Relaxed structures from a DFT study of these cases:
- an N vacancy with added 2 H near the interface of SiO2 on the polar faces of Al0.25Ga0.75N
- an N vacancy near the interface of SiO2 on the polar faces of Al0.25Ga0.75N

They can include metastable forms and reference structures, such as a clean host or a free molecule. Learned potentials proposed many of the starting structures, and made any amorphous part.

A periodic cell (Al20Ga59H8N74O73Si33, net moment 1 μB), relaxed in r2SCAN:
267
Lattice="11.4786 0 0 -0.4415 11.4701 0 0.8757 -0.6175 24.9292" pbc="T T T"
N 2.322 8.872 0.407
N 8.51 7.215 0.505
N 4.643 11.094 0.548
N 9.425 4.193 0.644
N 6.261 4.934 0.707
N 3.315 5.754 0.691
N 0.175 6.479 0.665
N 5.446 7.968 0.656
N 1.905 0.456 0.82
N 7.247 1.948 0.816
N 1.056 3.433 0.806
N 10.785 9.6 0.8
N 7.812 10.359 0.817
N 10.402 1.17 0.885
N 4.152 2.737 0.9
Ga 8.05 5.432 1.224
Ga 1.937 7.067 1.223
Ga 10.321 7.751 1.201
Ga 4.115 9.332 1.177
Al 1.08 10.107 1.239
Ga 6.816 0.13 1.293
Ga 3.767 0.891 1.264
Ga 11.175 4.735 1.301
Al 5.04 6.211 1.345
Ga 7.234 8.554 1.289
Al 0.621 1.698 1.416
Ga 9.037 2.429 1.355
Ga 5.926 3.208 1.45
Ga 2.806 4.011 1.389
Al 9.519 10.894 1.39
N 6.798 0.147 3.243
N 3.745 0.91 3.235
N 11.195 4.739 3.247
N 8.056 5.488 3.206
N 1.994 7.062 3.214
N 10.305 7.768 3.175
N 7.176 8.529 3.237
N 4.129 9.273 3.187
N 1.127 10.036 3.157
N 0.657 1.698 3.28
N 8.999 2.458 3.298
N 2.829 4.044 3.321
N 5.026 6.268 3.254
N 9.481 10.845 3.26
N 5.921 3.255 3.361
Ga 1.976 0.38 3.845
Ga 0.192 6.528 3.839
Ga 8.547 7.259 3.836
Al 5.438 8.038 3.839
Al 2.4 8.809 3.837
Ga 10.811 9.549 3.82
Ga 7.69 10.336 3.837
Ga 10.351 1.18 3.873
Ga 7.231 1.936 3.911
Ga 4.139 2.704 3.915
Ga 1.056 3.489 3.917
Ga 9.421 4.258 3.887
Al 6.341 5.015 3.877
Al 3.272 5.793 3.866
Ga 4.595 11.082 3.853
N 1.966 0.395 5.794
N 10.342 1.182 5.802
N 7.212 1.917 5.84
N 1.019 3.512 5.849
N 9.471 4.282 5.833
N 6.346 5.013 5.774
N 3.236 5.803 5.773
N 0.22 6.507 5.814
N 8.561 7.28 5.786
N 5.426 8.084 5.789
N 2.421 8.797 5.765
N 10.797 9.561 5.768
N 7.654 10.377 5.782
N 4.623 11.083 5.808
N 4.128 2.709 5.855
Al 6.793 0.159 6.393
Ga 0.637 1.689 6.422
Ga 9.002 2.465 6.404
Al 11.208 4.763 6.435
Ga 5.008 6.246 6.414
Al 1.951 7.046 6.402
Ga 10.336 7.783 6.413
Ga 7.255 8.576 6.361
Al 4.131 9.368 6.381
Ga 1.074 10.086 6.422
Ga 9.458 10.853 6.366
Ga 3.736 0.898 6.469
Ga 5.904 3.233 6.477
Ga 2.8 4.008 6.463
Ga 8.096 5.508 6.482
N 6.833 0.192 8.245
N 9.005 2.473 8.316
N 11.205 4.755 8.325
N 1.964 7.042 8.306
N 7.207 8.54 8.342
N 4.192 9.353 8.315
N 9.458 10.843 8.292
N 3.717 0.931 8.413
N 0.662 1.658 8.354
N 5.858 3.289 8.437
N 2.835 3.99 8.409
N 8.026 5.493 8.436
N 10.291 7.798 8.359
N 1.077 10.137 8.392
N 5.058 6.286 8.453
Al 5.463 8.069 8.561
Ga 10.321 1.175 8.905
Ga 2.426 8.83 8.928
Ga 7.679 10.364 8.891
Al 1.978 0.447 8.969
Ga 7.238 1.975 8.959
Al 4.116 2.704 8.996
Ga 1.04 3.459 9.021
Ga 9.433 4.238 8.996
Ga 0.167 6.54 8.963
Ga 10.74 9.581 8.967
Al 6.32 5.005 9.145
Ga 3.261 5.768 9.081
Ga 8.536 7.269 9.062
Ga 4.693 11.182 9.168
N 10.244 1.184 10.805
N 4.05 2.731 10.837
N 7.659 10.308 10.796
N 1.861 0.447 10.853
N 7.255 1.956 10.896
N 9.419 4.176 10.909
N 0.172 6.569 10.893
N 2.335 8.796 10.872
N 0.968 3.375 10.967
N 8.506 7.264 10.999
N 10.694 9.601 10.96
N 6.284 4.997 11.122
N 3.188 5.827 11.075
Ga 1.005 10.137 11.216
Ga 6.624 0.106 11.251
Al 1.859 7.072 11.401
Al 0.487 1.594 11.49
Al 8.982 2.428 11.504
Ga 11.182 4.739 11.525
Ga 9.353 10.908 11.458
Ga 5.825 3.098 11.553
Ga 7.268 8.605 11.642
Ga 2.723 3.943 11.671
Ga 8.147 5.445 11.69
Ga 10.291 7.791 11.722
Ga 3.519 1.134 11.914
N 5.308 8.131 11.929
Ga 4.924 6.149 11.997
Al 3.708 9.2 12.117
H 3.688 10.859 12.259
H 5.539 8.139 12.938
O 6.723 -0.257 13.032
O 11.64 0.984 13.096
O 5.334 2.203 13.098
O 9.285 2.25 13.204
H 2.741 3.934 13.198
H 10.469 7.92 13.237
O 11.361 5.178 13.273
O 8.68 5.293 13.415
O 2.652 8.597 13.42
O 7.657 8.928 13.4
O 9.381 -0.311 13.597
O 4.9 6.047 13.841
Si 10.233 1.145 13.884
Si 7.394 10.433 13.891
Si 10.073 5.227 14.234
Si 5.269 2.343 14.695
O 4.146 10.108 14.855
O 6.398 3.457 15.046
Si 3.009 8.946 14.986
O 3.75 2.719 15.105
O 10.217 3.978 15.259
Si 4.248 6.189 15.312
O 10.084 6.508 15.262
O 10.601 1.424 15.429
O 2.955 5.196 15.404
O 6.783 10.45 15.399
O 5.597 1.005 15.522
O 3.666 7.657 15.638
O 1.195 3.135 15.72
Si 5.25 10.897 15.768
Si 2.711 3.669 15.883
O 1.754 9.395 15.892
Si 11.101 2.875 16.012
O 7.862 5.386 16.129
Si 7.238 3.886 16.343
Si 8.985 6.542 16.433
O 5.274 6.039 16.574
O 8.526 8.104 16.629
O 10.785 9.548 16.69
O 8.311 2.774 16.814
Si 0.832 9.315 17.221
O 4.851 10.541 17.292
O 3.102 3.633 17.436
Si 9.347 9.27 17.407
O 10.757 2.891 17.608
O 6.209 3.914 17.607
O 8.444 10.596 17.664
O 9.575 6.117 17.886
Si 5.735 5.409 18.003
O 0.979 7.893 18.018
Si 9.226 2.772 18.164
O 1.281 10.511 18.243
Si 5.287 -0.433 18.835
Si 3.105 4.47 18.804
O 7.032 6.057 18.778
O 1.842 5.477 18.852
O 9.79 8.803 18.9
Si 8.387 -0.076 19.01
O 4.359 0.893 19.008
O 9.016 1.406 18.982
O 4.463 5.349 18.986
O 8.793 3.999 19.143
Si 8.589 5.61 19.073
O 6.801 0.002 19.153
Si 1.437 6.979 19.289
O 4.343 9.788 19.758
Si 1.11 10.962 19.802
O 3.087 3.302 19.896
O 2.758 7.647 19.944
O 2.072 0.975 20.147
Si 3.497 1.759 20.095
Si 9.86 9.741 20.225
O 11.031 10.848 20.191
O 8.49 10.583 20.315
O 9.076 6.305 20.441
O 11.725 6.795 20.398
Si 3.239 9.015 20.662
O 1.928 9.957 20.763
Si 10.323 7.046 21.15
O 4.421 1.876 21.412
O 10.107 8.636 21.355
O 5.821 -0.258 22.056
O 3.666 8.646 22.193
Si 5.304 1.173 22.542
O 10.239 6.473 22.698
O 6.188 8.651 23.114
O 5.361 4.177 23.218
O 11.544 4.245 23.247
O 1.566 7.352 23.223
O 6.505 1.956 23.308
O 8.815 4.125 23.339
O 2.776 4.752 23.31
O 1.579 0.911 23.449
O 10.206 1.926 23.356
O 7.452 6.273 23.384
O 8.231 -0.539 23.546
O 4.735 6.619 23.502
Si 2.722 8.411 23.51
Ga 6.049 10.384 23.494
Ga 1.196 5.603 23.636
O 8.76 8.351 23.556
O 2.06 9.907 23.622
O 10.367 10.372 23.58
O 4.163 0.706 23.683
Ga 7.051 3.743 23.681
Si 9.001 6.772 23.703
Ga 11.315 0.618 23.831
Si 10.24 3.476 23.755
Si 4.23 5.099 23.816
Si 6.195 7.257 23.805
Si 2.756 -0.011 23.99
Si 8.896 9.883 23.974
H 8.087 1.306 24.719
H 1.957 2.812 24.709
H 11.606 9.065 24.707
H 5.105 2.168 24.815

A periodic cell (Al20Ga59H8N74O73Si33, charge +2, net moment 1 μB), relaxed in r2SCAN:
267
Lattice="11.4786 0 0 -0.4415 11.4701 0 0.8757 -0.6175 24.9292" pbc="T T T"
N 8.474 7.153 0.498
N 2.284 8.812 0.462
N 4.604 11.035 0.585
N 9.388 4.132 0.686
N 3.281 5.69 0.72
N 0.148 6.42 0.701
N 5.401 7.906 0.691
N 1.02 3.365 0.85
N 6.224 4.868 0.753
N 10.737 9.529 0.849
N 7.76 10.298 0.849
N 1.863 0.384 0.871
N 10.36 1.109 0.938
N 7.208 1.875 0.874
N 4.114 2.665 0.961
Ga 8.013 5.378 1.247
Ga 10.276 7.679 1.227
Ga 4.079 9.273 1.214
Ga 6.77 0.056 1.344
Ga 3.726 0.816 1.303
Ga 11.142 4.672 1.329
Ga 1.907 7 1.265
Ga 7.197 8.487 1.303
Al 1.034 10.036 1.279
Ga 8.997 2.366 1.396
Ga 2.771 3.949 1.42
Al 5.002 6.146 1.376
Al 9.469 10.825 1.421
Al 0.581 1.627 1.456
Ga 5.892 3.142 1.494
N 8.017 5.413 3.244
N 10.262 7.681 3.217
N 4.093 9.19 3.233
N 1.09 9.943 3.205
N 6.759 0.051 3.311
N 3.713 0.814 3.293
N 0.618 1.606 3.326
N 8.961 2.371 3.348
N 11.16 4.654 3.284
N 4.989 6.182 3.287
N 1.961 6.972 3.264
N 7.142 8.446 3.259
N 9.435 10.755 3.304
N 5.892 3.172 3.415
N 2.795 3.963 3.363
Ga 10.772 9.461 3.847
Ga 1.935 0.284 3.866
Ga 10.311 1.086 3.906
Ga 7.195 1.843 3.946
Ga 4.105 2.617 3.928
Ga 1.021 3.4 3.935
Ga 9.379 4.178 3.903
Al 6.303 4.94 3.915
Al 3.247 5.709 3.912
Ga 0.154 6.443 3.867
Ga 8.499 7.183 3.877
Al 5.408 7.948 3.859
Al 2.369 8.716 3.876
Ga 7.653 10.23 3.89
Ga 4.558 10.979 3.908
N 1.927 0.28 5.83
N 6.307 4.929 5.825
N 3.218 5.704 5.836
N 8.503 7.199 5.842
N 5.396 7.976 5.788
N 2.396 8.679 5.821
N 10.772 9.461 5.809
N 10.307 1.065 5.853
N 7.179 1.805 5.894
N 4.098 2.601 5.883
N 0.989 3.396 5.876
N 9.431 4.177 5.858
N 0.177 6.404 5.861
N 7.621 10.251 5.864
N 4.59 10.956 5.913
Al 6.781 0.046 6.423
Ga 3.68 0.803 6.446
Ga 0.605 1.575 6.441
Ga 8.976 2.363 6.413
Al 11.172 4.643 6.432
Al 1.913 6.93 6.435
Ga 10.283 7.691 6.43
Al 4.121 9.192 6.439
Ga 1.055 9.965 6.446
Ga 9.43 10.73 6.411
Ga 5.873 3.141 6.469
Ga 2.769 3.901 6.46
Ga 8.07 5.416 6.497
Ga 4.996 6.199 6.503
Ga 7.157 8.45 6.475
N 6.804 0.062 8.338
N 8.978 2.348 8.341
N 11.172 4.595 8.323
N 3.668 0.819 8.449
N 0.644 1.513 8.392
N 5.837 3.168 8.445
N 2.806 3.834 8.418
N 1.918 6.898 8.369
N 10.242 7.708 8.387
N 4.16 9.178 8.405
N 1.079 10.001 8.434
N 9.442 10.706 8.368
N 8.024 5.39 8.463
N 5.042 6.196 8.532
N 7.093 8.417 8.468
Ga 4.592 11.003 8.805
Ga 10.3 1.058 8.909
Ga 7.215 1.89 8.949
Ga 0.07 6.392 8.9
Ga 7.671 10.194 8.931
Al 1.932 0.289 9.016
Al 4.108 2.599 8.993
Ga 1.013 3.322 9.024
Ga 9.408 4.119 9.002
Ga 3.264 5.6 9.028
Ga 2.381 8.684 8.989
Ga 10.778 9.457 9.026
Al 6.317 4.889 9.111
Ga 8.484 7.184 9.093
Al 5.39 7.954 9.189
H 4.885 11.104 10.696
N 10.256 1.068 10.825
N 11.531 6.388 10.822
N 1.895 0.278 10.933
N 7.261 1.867 10.91
N 4.084 2.608 10.858
N 9.405 4.046 10.927
N 7.692 10.19 10.893
N 0.959 3.223 10.983
N 3.176 5.615 11.049
N 8.477 7.204 11.048
N 2.313 8.52 10.976
N 10.807 9.485 11.034
N 6.335 4.836 11.071
Al 1.77 6.778 11.128
N 5.276 7.999 11.24
Ga 6.882 0.067 11.28
Ga 9.459 10.767 11.383
Al 0.49 1.454 11.53
Al 9.013 2.32 11.53
Ga 11.161 4.589 11.528
Ga 5.836 3.009 11.59
Ga 1.139 9.963 11.573
Ga 3.58 0.951 11.692
Ga 2.702 3.797 11.682
Ga 8.162 5.359 11.666
Ga 10.287 7.666 11.721
Ga 7.171 8.469 11.728
Ga 4.997 6.046 11.76
Al 3.72 8.627 12.201
O 11.627 0.822 13.131
O 6.841 -0.042 13.158
O 5.455 2.082 13.212
O 9.273 2.098 13.23
H 2.721 3.635 13.197
O 11.448 5.15 13.236
H 10.504 7.838 13.228
O 2.509 9.766 13.161
H 6.377 0.824 13.417
O 8.767 5.376 13.364
O 7.334 9.006 13.482
O 5.1 5.919 13.591
O 8.962 11.08 13.925
Si 10.266 1.078 13.987
Si 7.44 10.46 14.117
Si 10.152 5.314 14.182
O 3.714 7.949 14.152
Si 3.02 9.411 14.697
Si 5.323 2.555 14.771
O 6.521 3.644 14.844
Si 4.284 6.457 14.859
O 4.227 10.428 14.916
O 3.837 3.067 15.114
O 2.961 5.543 15.14
O 10.166 4.059 15.191
O 10.23 6.619 15.179
O 10.722 1.555 15.461
O 1.206 3.421 15.63
O 6.768 10.648 15.563
O 5.632 1.262 15.704
Si 2.702 4.037 15.769
O 7.865 5.768 15.914
O 2.034 9.239 15.921
Si 5.701 -0.331 15.958
Si 11.127 3.058 15.988
Si 7.246 4.269 16.141
O 5.092 6.74 16.26
Si 9.088 6.811 16.296
O 8.775 8.418 16.457
O 11.09 9.703 16.672
O 8.211 3.151 16.776
O 6.007 4.463 17.176
O 2.995 4.113 17.323
Si 1.077 9.321 17.27
Si 9.612 9.51 17.344
O 4.8 10.644 17.397
O 10.702 3.161 17.56
O 8.781 10.888 17.572
Si 5.65 5.964 17.657
O 9.562 6.348 17.771
O 1.095 7.877 18.013
Si 9.153 3.094 18.103
O 1.613 10.489 18.273
O 6.992 6.475 18.458
O 4.436 5.854 18.703
Si 3.238 4.748 18.769
O 9.951 9.005 18.846
Si 8.597 0.133 18.923
O 8.921 1.707 18.877
Si 8.492 5.939 18.927
Si 5.47 -0.443 18.97
O 7.031 -0.121 19.057
O 8.661 4.322 19.057
O 4.665 0.938 19.211
O 1.921 5.569 19.197
Si 1.425 7.089 19.419
O 3.618 3.484 19.683
Si 1.826 -0.312 19.764
O 2.207 1.26 19.847
O 4.567 9.725 19.833
Si 3.691 1.921 20.071
O 2.612 7.931 20.105
Si 10.056 9.919 20.196
O 8.796 10.913 20.241
O 11.336 10.896 20.179
O 8.914 6.635 20.31
O 11.597 6.914 20.363
Si 3.358 9.189 20.789
O 2.318 10.43 20.864
Si 10.204 7.199 21.116
O 10.099 8.802 21.345
O 4.307 1.955 21.557
O 5.794 -0.228 22.057
O 3.691 8.721 22.311
Si 5.228 1.166 22.608
O 10.108 6.479 22.59
O 5.356 4.191 23.218
O 1.591 7.279 23.22
O 6.159 8.624 23.163
O 11.471 4.261 23.282
O 2.75 4.666 23.34
O 6.421 1.926 23.409
O 10.183 1.897 23.384
O 8.774 4.1 23.385
O 7.385 6.237 23.402
O 1.539 0.858 23.499
O 4.658 6.602 23.543
Ga 6 10.366 23.501
O 8.187 -0.574 23.57
O 8.722 8.315 23.569
Si 2.705 8.363 23.572
O 10.324 10.333 23.649
O 4.123 0.599 23.735
Ga 7.013 3.709 23.728
Ga 1.191 5.548 23.668
Si 8.94 6.728 23.689
O 1.959 9.826 23.695
Si 10.2 3.444 23.793
Si 4.197 5.058 23.841
Si 6.135 7.221 23.837
Ga 11.271 0.578 23.881
Si 2.699 -0.089 24.034
Si 8.845 9.841 24.003
H 8.042 1.23 24.776
H 1.927 2.732 24.753
H 11.563 9.005 24.756
H 5.095 2.091 24.877

A periodic cell (Al20Ga59H8N74O73Si33, net moment 1 μB), relaxed in r2SCAN:
267
Lattice="11.4786 0 0 -0.4415 11.4701 0 0.8757 -0.6175 24.9292" pbc="T T T"
N 2.261 8.846 0.424
N 8.451 7.19 0.502
N 4.581 11.064 0.561
N 9.359 4.168 0.657
N 6.202 4.905 0.72
N 3.256 5.727 0.692
N 0.116 6.455 0.671
N 5.385 7.938 0.661
N 1.832 0.421 0.843
N 7.179 1.913 0.84
N 0.992 3.405 0.818
N 10.714 9.568 0.814
N 7.741 10.329 0.818
N 10.334 1.145 0.901
N 4.087 2.709 0.93
Ga 7.987 5.412 1.237
Ga 1.877 7.037 1.235
Ga 10.254 7.719 1.212
Ga 4.054 9.302 1.189
Ga 6.75 0.094 1.317
Ga 3.7 0.858 1.273
Ga 11.112 4.709 1.307
Ga 7.173 8.524 1.292
Al 1.01 10.072 1.253
Al 0.552 1.669 1.429
Ga 8.969 2.402 1.369
Ga 2.741 3.989 1.401
Al 4.977 6.182 1.353
Al 9.446 10.864 1.397
Ga 5.864 3.181 1.47
N 7.983 5.459 3.221
N 1.928 7.023 3.225
N 10.23 7.73 3.187
N 7.108 8.495 3.235
N 4.061 9.236 3.193
N 1.057 9.994 3.169
N 6.726 0.104 3.271
N 3.679 0.868 3.254
N 0.583 1.663 3.292
N 8.925 2.422 3.312
N 2.761 4.013 3.334
N 11.125 4.704 3.254
N 4.958 6.23 3.256
N 9.401 10.807 3.27
N 5.857 3.223 3.382
Ga 1.902 0.34 3.841
Ga 0.122 6.494 3.847
Al 5.373 7.998 3.842
Al 2.335 8.769 3.85
Ga 10.737 9.513 3.824
Ga 10.276 1.14 3.882
Ga 7.16 1.896 3.926
Ga 4.071 2.669 3.915
Ga 0.987 3.454 3.92
Ga 9.347 4.226 3.89
Al 6.267 4.988 3.9
Al 3.213 5.761 3.889
Ga 8.467 7.232 3.86
Ga 7.617 10.285 3.868
Ga 4.523 11.032 3.879
N 1.882 0.351 5.788
N 10.262 1.134 5.812
N 9.394 4.239 5.835
N 6.264 4.985 5.799
N 3.179 5.768 5.798
N 0.142 6.467 5.821
N 8.466 7.254 5.811
N 5.356 8.035 5.757
N 2.356 8.748 5.776
N 10.723 9.522 5.767
N 7.573 10.316 5.819
N 7.136 1.869 5.862
N 4.056 2.666 5.859
N 0.949 3.467 5.852
N 4.545 11.021 5.855
Al 6.729 0.109 6.402
Ga 3.639 0.86 6.433
Ga 0.557 1.643 6.421
Ga 8.93 2.425 6.405
Al 11.133 4.717 6.424
Al 1.878 7.001 6.41
Ga 10.248 7.751 6.412
Al 4.082 9.264 6.417
Ga 1.004 10.034 6.415
Ga 9.381 10.798 6.382
Ga 5.831 3.202 6.474
Ga 2.732 3.973 6.454
Ga 8.023 5.474 6.486
Ga 4.952 6.257 6.49
Ga 7.122 8.516 6.452
N 6.742 0.137 8.287
N 8.921 2.423 8.323
N 11.127 4.691 8.308
N 1.883 6.988 8.318
N 10.208 7.77 8.349
N 9.377 10.791 8.309
N 3.613 0.886 8.404
N 0.58 1.602 8.355
N 5.785 3.237 8.443
N 2.766 3.926 8.404
N 7.965 5.449 8.439
N 7.07 8.488 8.419
N 4.121 9.255 8.351
N 1.002 10.09 8.367
N 4.995 6.258 8.494
Ga 10.239 1.122 8.903
Ga 0.063 6.489 8.912
Ga 7.612 10.288 8.918
Ga 4.548 11.077 8.851
Al 1.864 0.365 8.986
Ga 7.161 1.936 8.954
Al 4.048 2.66 8.982
Ga 0.968 3.409 9.002
Ga 9.361 4.194 8.991
Ga 3.207 5.706 9.048
Ga 2.315 8.795 8.954
Ga 10.699 9.543 9.003
Al 6.259 4.965 9.129
Ga 8.455 7.242 9.063
Al 5.363 8.019 9.124
H 4.824 11.156 10.579
N 10.185 1.144 10.806
N 4.012 2.637 10.843
N 11.547 6.512 10.83
N 7.611 10.289 10.836
N 1.809 0.405 10.862
N 7.204 1.94 10.899
N 0.915 3.339 10.946
N 9.368 4.133 10.91
N 2.279 8.718 10.884
N 10.657 9.562 10.943
N 8.455 7.231 11.001
N 6.262 4.933 11.104
N 3.129 5.733 11.063
N 5.303 8.055 11.111
Al 1.768 6.972 11.231
Ga 6.85 0.173 11.442
Al 0.432 1.566 11.459
Al 8.957 2.405 11.514
Ga 11.132 4.706 11.499
Ga 9.354 10.844 11.455
Ga 3.463 0.997 11.625
Ga 5.773 3.086 11.59
Ga 7.17 8.534 11.636
Ga 2.658 3.886 11.671
Ga 8.122 5.426 11.694
Ga 10.237 7.774 11.695
Ga 0.935 10.086 11.712
Ga 4.933 6.163 11.851
Al 3.807 8.853 11.895
H 4.035 -0.035 12.617
O 11.602 1.029 13.086
O 6.691 -0.288 13.15
O 5.392 2.239 13.151
O 9.187 2.174 13.218
H 2.722 3.713 13.188
O 11.402 5.184 13.227
H 10.426 7.866 13.21
O 8.723 5.318 13.402
O 3.062 8.831 13.422
O 7.536 8.87 13.393
O 8.943 11.098 13.616
O 4.939 6.293 13.684
Si 10.205 1.126 13.896
Si 7.406 10.367 13.947
Si 10.124 5.261 14.205
Si 5.379 2.402 14.741
O 6.469 3.577 15.029
Si 3.185 9.092 15.024
O 4.227 10.316 15.089
O 3.847 2.709 15.182
O 10.263 3.989 15.198
Si 4.346 6.298 15.198
O 10.183 6.54 15.235
O 3.113 5.222 15.252
O 10.633 1.451 15.42
O 6.898 10.459 15.478
O 5.836 1.129 15.62
O 1.266 3.196 15.642
O 3.733 7.726 15.636
Si 2.788 3.738 15.831
O 1.829 9.432 15.849
Si 5.418 11.021 15.914
Si 11.172 2.913 15.96
O 7.985 5.453 16.129
Si 7.323 3.967 16.331
O 5.414 6.115 16.424
Si 9.102 6.619 16.422
O 8.661 8.189 16.614
O 10.882 9.664 16.734
O 8.37 2.834 16.813
Si 0.941 9.376 17.207
O 3.085 3.798 17.4
Si 9.446 9.352 17.442
O 5.105 10.655 17.444
O 10.841 2.975 17.557
O 6.274 4.023 17.581
O 8.523 10.662 17.733
Si 5.824 5.545 17.898
O 9.688 6.208 17.88
O 1.036 7.948 18.008
Si 9.318 2.857 18.141
O 1.45 10.548 18.234
O 7.119 6.177 18.693
Si 3.205 4.61 18.772
O 4.527 5.556 18.849
O 1.927 5.577 18.94
O 9.873 8.861 18.932
Si 5.468 -0.372 18.993
O 9.155 1.501 18.987
Si 8.66 5.706 19.035
Si 8.53 0.02 19.088
O 4.496 0.922 19.141
O 8.87 4.094 19.104
O 6.958 0.114 19.348
Si 1.47 7.076 19.32
Si 1.699 -0.376 19.759
O 3.349 3.434 19.849
O 4.536 9.785 19.834
O 2.092 1.175 19.976
O 2.728 7.831 19.997
Si 3.567 1.862 20.099
O 11.207 10.856 20.19
Si 10 9.794 20.257
O 9.094 6.394 20.424
O 11.742 6.844 20.403
O 8.676 10.698 20.381
Si 3.337 9.141 20.722
O 2.178 10.267 20.798
Si 10.347 7.092 21.167
O 10.192 8.686 21.395
O 4.311 1.908 21.528
O 5.762 -0.246 22.078
O 3.66 8.701 22.262
Si 5.228 1.165 22.601
O 10.213 6.473 22.698
O 6.16 8.634 23.126
O 5.323 4.182 23.211
O 1.553 7.315 23.206
O 8.761 4.113 23.344
O 11.488 4.225 23.264
O 2.727 4.718 23.312
O 6.428 1.94 23.375
O 10.145 1.909 23.364
O 7.405 6.259 23.384
O 8.169 -0.554 23.55
O 1.52 0.889 23.465
O 4.676 6.608 23.506
O 8.725 8.336 23.538
Si 2.676 8.396 23.532
Ga 5.987 10.365 23.506
Ga 1.151 5.577 23.642
O 10.306 10.362 23.603
O 4.106 0.646 23.736
Ga 6.999 3.73 23.702
Si 8.958 6.756 23.695
O 1.958 9.869 23.651
Ga 11.253 0.604 23.848
Si 10.181 3.458 23.767
Si 4.178 5.082 23.816
Si 6.143 7.235 23.81
Si 2.681 -0.05 24.012
Si 8.832 9.865 23.975
H 8.011 1.269 24.743
H 1.897 2.78 24.721
H 11.538 9.038 24.722
H 5.056 2.144 24.847
